We ran OFR2 on 1T-zirconium ditelluride and found that its calculated bandgap is 0.00 eV.
When MgZnSn2Sb4 (I-4) (4.5 GPa) is calculated with DFT (PBEsol), the lowest q = 0 optical phonon frequency ν_opt (minus sign if imaginary) is 12.44 cm-1.